According to DFT (r2SCAN), lithium scandate (space group I41/amd) has a dω/dP of the highest-frequency Γ-point mode of 2.71 cm⁻¹ per GPa, a Grüneisen parameter γ of the highest Γ-point mode of 0.59, a pressure derivative of the highest Raman-active phonon frequency of 2.71 cm⁻¹ per GPa, a bulk modulus under hydrostatic pressure of 114 GPa and a highest zone-centre vibrational wavenumber excluding the longitudinal-optical (LO) shift of 524 1/cm.
At the DFT (r2SCAN) level, intermetallic YPd2Al (space group Fm-3m) shows a dω/dP of the highest-frequency Γ-point mode of 3.51 cm⁻¹ per GPa, a Grüneisen parameter γ of the highest Γ-point mode of 1.89, a pressure derivative of the highest Raman-active phonon frequency of 2.87 cm⁻¹ per GPa, a lowest mode Grüneisen parameter among Γ-point phonons above 50 cm⁻¹ of 1.89, a bulk modulus under hydrostatic pressure of 120 GPa and a highest zone-centre vibrational wavenumber excluding the longitudinal-optical (LO) shift of 224 1/cm.
At the DFT (r2SCAN) level, FeAs2 (space group Pnnm) shows a dω/dP of the highest-frequency Γ-point mode of 3.85 cm⁻¹ per GPa, a Grüneisen parameter γ of the highest Γ-point mode of 1.69, a pressure derivative of the highest Raman-active phonon frequency of 2.65 cm⁻¹ per GPa, a lowest mode Grüneisen parameter among Γ-point phonons above 50 cm⁻¹ of 0.86, a bulk modulus under hydrostatic pressure of 149 GPa and a highest zone-centre vibrational wavenumber excluding the longitudinal-optical (LO) shift of 338 1/cm.
At the DFT (r2SCAN) level, potassium magnesium carbonate (space group R-3m) shows a dω/dP of the highest-frequency Γ-point mode of 6.97 cm⁻¹ per GPa, a Grüneisen parameter γ of the highest Γ-point mode of 0.27, a pressure derivative of the highest Raman-active phonon frequency of 6.05 cm⁻¹ per GPa, a lowest mode Grüneisen parameter among Γ-point phonons above 50 cm⁻¹ of -0.05, a bulk modulus under hydrostatic pressure of 55 GPa and a highest zone-centre vibrational wavenumber excluding the longitudinal-optical (LO) shift of 1444 1/cm.